Computed values

Task: estimate the MACE-MPA-0 (machine-learned potential) result for GaAlP2 (Pmc21).
Answer: volume 20.9 Å³ per atom